DFT results

PBE0-D3(BJ)//ωB97X-D3(BJ) gives dissociative ionization of gas-phase GeHF2Cl by electron impact to give GeHF2⁺ + Cl + 2e⁻ (remark: not checked against measurements) a 0 K thermochemical threshold energy of 13.08 eV.

PBE0-D3(BJ)//ωB97X-D3(BJ) predicts that the gas-phase DEA reaction IrHCl3 + e⁻ → IrCl3 + H⁻ (remark: not checked against measurements) has a 0 K thermochemical threshold energy of 2.01 eV.